Sn3Si4C5Ge2 (Cm), -1.6% biaxial strain in the (001) plane; PBEsol; lattice constant a: 13.04 angstrom; lattice parameter b: 3.118 angstrom; lattice parameter c: 10.15 angstrom; mass density: 5.422 g/cc; average nearest-neighbor distance: 2.030 angstrom; minimum first-shell distance around C: 1.830 angstrom
MgCd3ZnTe5 (Cm), -1% biaxial strain in the (001) plane; r²SCAN; lattice constant a: 14.96 angstrom; lattice parameter b: 4.508 angstrom; lattice parameter c: 11.20 angstrom; mass density: 5.327 g/cc; average nearest-neighbor distance: 2.742 angstrom; minimum first-shell distance around Mg: 2.773 angstrom
trigonal ordered WS0.25Se1.75 (P3m1, #156), -1% [11-20] uniaxial strain; PBE+D3(BJ); lattice constant a: 3.260 angstrom; lattice parameter c: 25.46 angstrom; mass density: 9.412 g/cc; average nearest-neighbor distance: 2.510 angstrom; minimum first-shell distance around Se: 2.528 angstrom; longest Se bond length in the first coordination shell: 2.543 angstrom
tetragonal ordered TiW0.5Mo0.5Al6 (I4/mmm, #139), at 3 gigapascals; PBEsol; lattice constant a: 5.322 angstrom; lattice parameter c: 16.68 angstrom; mass density: 4.917 g/cc; average nearest-neighbor distance: 2.661 angstrom; minimum first-shell distance around Al: 2.660 angstrom; longest Al bond length in the first coordination shell: 2.818 angstrom
Ca2PbSnO6 (I4/m), at 6 GPa; r²SCAN; lattice constant a: 5.583 angstrom; lattice parameter c: 8.237 angstrom; mass density: 6.493 g/cc; average nearest-neighbor distance: 2.117 angstrom; avg. NN distance at the Ca site (8 neighbors): 2.622 angstrom
Li8HfO6 (R-3), at 6 GPa; PBEsol; lattice constant a: 5.345 angstrom; lattice parameter c: 15.10 angstrom; mass density: 4.400 g/cc; average nearest-neighbor distance: 1.888 angstrom; minimum first-shell distance around Li: 1.834 angstrom; longest Li bond length in the first coordination shell: 2.561 angstrom
tetragonal CuAuSn (I4/mmm, #139), (110)-plane biaxial strain: -1.5%; PBE; lattice constant a: 4.177 angstrom; lattice parameter c: 12.76 angstrom; mass density: 11.32 g/cc; average nearest-neighbor distance: 2.697 angstrom; minimum first-shell distance around Cu: 2.670 angstrom; longest Cu bond length in the first coordination shell: 3.003 angstrom
Ba2Sr2MoRuO8 (Amm2), -2% biaxial strain in the (001) plane; PBE; lattice constant a: 5.482 angstrom; lattice parameter b: 5.486 angstrom; lattice parameter c: 13.47 angstrom; mass density: 6.354 g/cc; average nearest-neighbor distance: 2.174 angstrom; minimum first-shell distance around Mo: 1.900 angstrom